First-principles data

Compound  System  Method  Remark  Result
amorphous HfO2 on amorphous Al2O3  O atom (bonded to 3 Hf at 2.06 to 2.22 Å; 3.3 Å from the defect's centre; 2.6 Å into the amorphous HfO2 from the interface) at an O vacancy (charge +2; 0.3 Å into the amorphous Al2O3 from the interface) in a stack  PBEsol ΔSCF on HSE06 geometries  atoms' shifts narrowly missed their lab check; one small model of the interface; includes a wider rearrangement of the stack; atoms move off their sites; the defect has rebonded away from its first site  final-state (screening) contribution to the O 1s binding energy shift relative to the same atom in the defect-free structure 0.01 eV
Al(C2H5)2* dissociation into Al(C2H5)* and C2H5* on the Al/Sc-terminated Al3Sc(111) surface  -  optB88-vdW//rev-vdW-DF2  the same calculation in rev-vdW-DF2 missed its lab check  activation energy from the adsorbed reactant 0.83 eV
surface-bound CH3OH on IrSi (011) in the b < a < c axis setting, Si-terminated  -  r2SCAN+rVV10//rev-vdW-DF2  the same calculation in rev-vdW-DF2 missed its lab check  adsorbate binding energy (negative = attractive) -1.19 eV; formation energy (gas-phase references: CH4, H2O, H2) 0.08 eV
gas-phase ion-pair formation e⁻ + HfI(NMe2) → HfI⁺ + NMe2⁻ + e⁻  -  ωB97M-V//ωB97X-D3(BJ)  not checked against measurements; spin-contaminated  E_th (thermochemical, 0 K) 10.49 eV
anatase-type TiO2 with Zr occupying 1 of the Ti sites in 16 formula units  SG P-4m2, σ_ij = 0, ideal anatase axes, a ≤ b  PBEsol on r2SCAN+rVV10 geometries  not checked against measurements  ⟨Z*_aa⟩ of Ti 6.51 e; avg. Ti Born effective charge (BEC, bb component) 6.51 e; mean Ti Born charge Z* parallel to the c axis 5.67 e; ⟨Z*_aa⟩ of Zr 6.04 e; avg. Zr Born effective charge (BEC, bb component) 6.04 e; mean Zr Born charge Z* parallel to the c axis 5.69 e
OH-terminated amorphous Al2O3 (7.2 OH nm⁻²)  reaction aniline → NHPh* + H* (by N-H scission), slab cell with a surface area of 1.11 nm²  ωB97M-V//r2SCAN+rVV10  not checked against measurements; one patch of a glass that a learned potential made; other bonds change too; the slab has a lower form  reaction energy to the adsorbed products, relative to the separated reactants -0.78 eV
amorphous SiO2 with 4.1 OH per nm²  reaction Ru(PhEt)(Et-chd) → Ru(PhEt)* + Et-chd (Ru(PhEt)(Et-chd) = (1-ethyl-1,4-cyclohexadiene)(ethylbenzene)ruthenium) at a full inhibitor layer of butylphosphonic acid (bound by BuPO3H2 + OH* → PC4H10O3* + H2O; 3.4 per nm²), 1.45 nm² cell  optB88-vdW//r2SCAN+rVV10  not checked against measurements; from a constrained structure, not a true saddle; one patch of a glass that a learned potential made; the constraint may raise the top; the slab has a lower form; the true top may be higher  E_TS − E(separated reactants) 3.08 eV; E_TS − E_IS, with the adsorbed state as initial state (IS) 4.31 eV; change in transition-state energy due to the inhibitor (inhibited − uninhibited, most favorable site on each) 3.10 eV
gas-phase dissociative electron attachment e⁻ + SiH3(OMe) → SiH2(OMe) + H⁻  -  r2SCAN-D4//ωB97X-D3(BJ)  not checked against measurements  E_th (thermochemical, 0 K) 3.04 eV
MoCl5 adsorbate on hydroxylated hexagonal wurtzite ZnO(10-10) with surface densities of 3.0 nm⁻² terminal OH, 3.0 nm⁻² bridging OH and 3.0 nm⁻² H2O  intact molecule, surface coverage 0.75 nm^-2  r2SCAN+rVV10  at best metastable, as a reacted form is lower in r2SCAN+rVV10; a bond of the surface opens  closest bonding distance of adsorbate Cl to surface Zn 2.63 angstrom; closest bonding distance of adsorbate Mo to surface O 1.74 angstrom; shortest H-bond distance r(H···Cl), surface O-H donor 2.23 angstrom; largest-magnitude change in Mo-Cl bond length on adsorption (signed) 0.353 angstrom
bare RuAl(110)  F atom (bonded to Ta, and to Al of the surface) of intact adsorbed TaF5, coverage 1.00 per nm²  PBEsol ΔSCF on r2SCAN+rVV10 geometries  its lab check passed, but had no case like this  fluorine 1s electron binding energy below the Fermi level after calibration against a single experimental peak 684.74 eV
pair of neutral Ar and Rh atoms in vacuum  lowest electronic state found, unrestricted calculation  scalar-relativistic r2SCAN  -  S² expectation value at an internuclear distance of 0.6 Å 0.75; S² expectation value at an internuclear distance of 0.7 Å 0.75; S² expectation value at an internuclear distance of 0.8 Å 0.75; S² expectation value at an internuclear distance of 0.9 Å 0.76; S² expectation value at an internuclear distance of 1 Å 0.76; S² expectation value at an internuclear distance of 1.1 Å 0.76
Ge(100)-(2×1), with one Cl on each dimer atom  etch step (*Ge)2GeCl2 + Cl(g) → (*Ge)GeCl3 + *Ge• (Cl• breaking the Ge-Ge back bond; once the site has reacted with 1 Cl2), 1.28 nm² cell  RPBE//r2SCAN+rVV10  r2SCAN+rVV10 missed its lab check on barriers; includes the strain of a crowded layer; semilocal DFT tends to lower or remove radicals' barriers; the path was followed in a higher electronic state  forward activation barrier starting from the adsorbed reactant 0.40 eV; reverse activation energy 2.00 eV
an interstitial O2 molecule in amorphous In-Ga-Zn oxide (In:Ga:Zn = 1:3:6)  at a site beside a void where it rests at charge 0 as a triplet O2 molecule, with O bonded to no metal, and O bonded to no metal, Fermi level at the conduction band minimum, against O2 gas  r²SCAN  a learned potential made the glass; not checked against measurements, and a related check on crystals missed; without dispersion; one site in one model  formation energy of the defect in the 0 charge state 0.76 eV; formation energy of the defect in the -1 charge state -0.04 eV
Al on Si's site with added H near the interface of nitrided SiO2 on the polar faces of 4H-SiC  3.1 Å into the 4H-SiC from interface 1, the Si face, (0001), of 4H-SiC against nitrided SiO2  HSE06  one site in one model; not checked against measurements  energy required to remove the H atom to a free neutral atom at fixed defect charge 0 3.21 eV; binding energy of H relative to the gas-phase atom (Fermi energy at the valence-band maximum of 4H-SiC, positive if favourable) 3.21 eV; H binding energy E_b (free-atom reference, positive if bound, E_F at 4H-SiC midgap) 1.85 eV; H binding energy relative to the gas-phase atom (positive when bound, electron chemical potential at the 4H-SiC CBM) 0.28 eV
amorphous In-Ga-Zn-O (In:Ga:Zn = 1:3:2)  O atom (bonded to 3 Ga; 2.71 Å from the defect) at interstitial H (charge +1; as a hydroxyl; nearest metals Ga at 2.4 Å, Zn at 2.5 Å, Ga at 2.9 Å, In at 3.0 Å and In at 3.0 Å)  HSE06 on r2SCAN geometries  such values missed their lab check; a learned potential made the glass  ¹⁷O NMR quadrupolar coupling parameter C_Q 6.27 MHz
3C-carborundum  Ni atom occupying a Si lattice site, N↑ − N↓ equivalent to 0 μB at q = +2 and 1 μB at q = +1  r2SCAN + one-dimensional multiphonon theory with HSE06 coupling  such values missed their lab check badly, and real capture can be far faster  hole trapping cross-section at 300 K, direct multiphonon mechanism, trap charge +1 before capture 3.7e-18 cm²